Simulation summary

The (001) face of Sr2CuO2I (Pmmn, No. 59) was studied in r2SCAN+rVV10, where its γ_surf equals 0.23 J m-2.